Calculated properties

PtIn2 (Fm-3m), W substituting for Pt, 1 in 8 / HSE06 / substitutional energy: 5.11 eV
Zr3O (P6_322, hexagonal), Co on the Zr site (Co(Zr)), site fraction 1/18 / r2SCAN+rVV10 (remark: doubtful: it includes the strain energy of another functional's geometry) / substitutional energy: 1.89 eV
Cu6InO8 (Fm-3m, cubic), Pb on the In site (Pb(In)), site fraction 1/4 / PET-OMat-S (machine-learned potential) / substitutional energy: 1.47 eV
Sn2Te2Se, Br on the Se site (Br(Se)) in a sheet, site fraction 1/7 / PBEsol / substitutional energy: -0.34 eV
Cd2Zn4S3Se3 (Pm), Au substituting for Zn (site 1 of 4), 1 in 8 / SevenNet-l3i5+D3(BJ) (machine-learned potential) / substitutional energy: 2.15 eV
ZnTe (P6422), Pt substituting for Zn, 1 in 12 / SevenNet-l3i5 (machine-learned potential) / substitutional energy: 0.79 eV
Cd3HgSe2Te2 (Amm2, orthorhombic), P on the Te site (P(Te)), site fraction 1/8 / r2SCAN+SOC (remark: doubtful: it includes the strain energy of another functional's geometry) / substitutional energy: 1.47 eV
Ca3SiO (Imma, orthorhombic), C on the O site (C(O)), site fraction 1/6 / PBEsol / substitutional energy: 8.18 eV
Cd2ZnSe3 (P31m, trigonal), S on the Se site (S(Se)) (next to 3 Cd and 1 Zn), site fraction 1/18 / LDA (remark: doubtful: it includes the strain energy of another functional's geometry) / substitutional energy: -0.37 eV
D022 TaAl3, Nb on the Al site (Nb(Al)) (site 1 of 2), site fraction 1/27 / PET-MAD-S 1.6 (machine-learned potential) / substitutional energy: 1.01 eV
Ag2Ga2Se3Te (C2), Sb substituting for Se (site 1 of 2), 1 in 12 / HSE06 (remark: doubtful) / substitutional energy: 1.89 eV
NbWSe3Te (P3m1, trigonal), Br on the Te site (Br(Te)) (site 2 of 2), site fraction 1/6 / OFR2 (remark: doubtful: it includes the strain energy of another functional's geometry) / substitutional energy: -0.01 eV
MgO (Fm-3m), Rh substituting for Mg, 1 in 27 / HSE06 (remark: doubtful: it includes the strain energy of another functional's geometry) / substitutional energy: 5.20 eV
Hf3Pd4Bi2Sb2 (Fmm2, orthorhombic), Sc on the Hf site (Sc(Hf)) (site 2 of 2), site fraction 1/9 / r2SCAN / substitutional energy: -0.67 eV
Al4HfZr2C6 (R3m, rhombohedral), Cd on the Al site (Cd(Al)) (site 2 of 4), site fraction 1/16 / r2SCAN / substitutional energy: 3.42 eV
LaY2In9 (P4/mmm, tetragonal), Sc on the Y site (Sc(Y)), site fraction 1/4 / PET-OMat-S (machine-learned potential) / substitutional energy: 0.53 eV
In6N3PAs2 (Cm, monoclinic), O on the N site (O(N)) (site 2 of 3), site fraction 1/9 / SevenNet-0 (machine-learned potential) / substitutional energy: -2.65 eV
SnSi6C2Ge5 (P1, triclinic), Sb on the Ge site (Sb(Ge)) (site 1 of 5), site fraction 1/10 / r2SCAN+SOC (remark: doubtful: it includes the strain energy of another functional's geometry) / substitutional energy: 1.07 eV
Zr6PdSn2 (P31m, trigonal), In on the Sn site (In(Sn)), site fraction 1/6 / r2SCAN / substitutional energy: 0.71 eV
Cd7S2Se3Te2 (Cm, monoclinic), Cl on the Te site (Cl(Te)) (site 1 of 2), site fraction 1/6 / PET-MAD-S 1.6 (machine-learned potential) / substitutional energy: -0.61 eV
Zr2AuAl2 (C2/m, monoclinic), Ga on the Au site (Ga(Au)), site fraction 1/6 / SevenNet-0 (machine-learned potential) / substitutional energy: 0.28 eV
Pb6CdTe7 (I4/mmm, tetragonal), In on the Pb site (In(Pb)) (site 2 of 3), site fraction 1/12 / HSE06 (remark: doubtful: it includes the strain energy of another functional's geometry) / substitutional energy: 0.46 eV
Cd5ZnSe5Te (Pmm2, orthorhombic), Sb on the Cd site (Sb(Cd)) (site 5 of 5), site fraction 1/10 / r2SCAN / substitutional energy: 2.95 eV
Z phase (NbCrN), Hf on the Nb site (Hf(Nb)), site fraction 1/8 / PBEsol / substitutional energy: -0.98 eV
Mg3CdO4 (Cmmm), Hg substituting for Cd, 1 in 4 / PBEsol / substitutional energy: 2.08 eV
Sc6Ga2N (Fm-3m, cubic), Zn on the Ga site (Zn(Ga)), site fraction 1/8 / r2SCAN / substitutional energy: 0.76 eV
Mn3Rh2Se8 (C2/m), Mo substituting for Mn (site 1 of 2), 1 in 6 / r2SCAN (remark: not the ground state) / substitutional energy: 1.79 eV
CaPtAs (Pmc2_1, orthorhombic), Hf on the Ca site (Hf(Ca)) (next to 4 As and 6 Pt), site fraction 1/8 / MS1 (remark: doubtful: it includes the strain energy of another functional's geometry) / substitutional energy: 0.91 eV
Pb6STe5 (P-1, triclinic), Ga on the Pb site (Ga(Pb)) (next to 1 S and 5 Te), site fraction 1/12 / PET-MAD-S 1.6 (machine-learned potential) / substitutional energy: 0.67 eV
Ba6Ni5O15 (R32, rhombohedral), Pd on the Ni site (Pd(Ni)) (site 2 of 3), site fraction 1/5 / PBEsol / substitutional energy: 0.80 eV
LiCaSb (Pnma, orthorhombic), Cd on the Li site (Cd(Li)), site fraction 1/8 / r2SCAN / substitutional energy: 1.66 eV
Y2Ni3ZnGe4 (P-4m2, tetragonal), In on the Zn site (In(Zn)), site fraction 1/4 / r2SCAN / substitutional energy: 0.69 eV